Simulation summary

At the r2SCAN+rVV10 level, tetragonal Cs2HgO2(001) on top of cubic InAs(110), coincidence cell 3 shows an interface separation energy of 0.160 J/m^2, a shortest nearest-neighbor distance across the interface of 3.67 Å and an interface dipole (ID) of -1.10 eV. According to r2SCAN+rVV10, scheelite-type ZrGeO4(001) on top of monoclinic HfS3(001) has an interface separation energy of 0.352 J/m^2, a shortest nearest-neighbor distance across the interface of 3.09 Å and an interface dipole (ID) of 0.234 eV. At the r2SCAN+rVV10 level, rhombohedral SrSn2As2(0001) on top of fcc Cu(110), coincidence cell 4 shows an interface separation energy of 1.35 J/m^2, a shortest nearest-neighbor distance across the interface of 2.47 Å and a contact potential difference Φ(SrSn2As2) − Φ(Cu) of -0.831 eV. At the r2SCAN+rVV10 level, cubic CsCl(110) on top of tetragonal SnO2(100) shows an interface separation energy of 0.463 J/m^2, a shortest nearest-neighbor distance across the interface of 2.56 Å and an interface dipole (ID) of -2.88 eV. At the r2SCAN+rVV10 level, rocksaline MgMoN2(10-10) on top of rhombohedral CuRhO2(11-20) shows an interface separation energy of 2.04 J/m^2, a shortest nearest-neighbor distance across the interface of 1.93 Å and an interface dipole (ID) of -1.20 eV. At the r2SCAN+rVV10 level, Pbam Ca2SnO4(010) on I-42d CuInSe2(101) shows an interface separation energy of 0.838 J/m^2, a shortest nearest-neighbor distance across the interface of 1.89 Å and an interface dipole (ID) of -2.13 eV. According to r2SCAN+rVV10, α-Ta(110) on top of hexagonal InN(0001)A, coincidence cell 2 (remark: this method failed a lab check: work of separation) has an interface separation energy of 4.19 J/m^2. At the r2SCAN+rVV10 level, hexagonal WC(10-10) on top of trigonal Ge2As2Te5(0001) (remark: this method failed a lab check: work of separation) shows an interface separation energy of 0.683 J/m^2. At the r2SCAN+rVV10 level, cubic TlBr(110) on top of cubic CsCl(110) shows an interface separation energy of 0.521 J/m^2, a shortest nearest-neighbor distance across the interface of 3.24 Å and an interface dipole (ID) of 1.02 eV. At the r2SCAN+rVV10 level, α-Al(111) on top of tetragonal CuAl2(101), coincidence cell 4 shows an interface separation energy of 2.05 J/m^2, a shortest nearest-neighbor distance across the interface of 2.49 Å and a contact potential difference Φ(Al) − Φ(CuAl2) of -0.621 eV. According to r2SCAN+rVV10, fcc Pt(110) on top of orthorhombic Bi2S3(100) (remark: this method failed a lab check: work of separation) has an interface separation energy of 1.80 J/m^2. At the r2SCAN+rVV10 level, orthorhombic Y3Ge4(001) on top of hexagonal Si3N4(10-10) (remark: this method failed a lab check: work of separation) shows an interface separation energy of 2.26 J/m^2.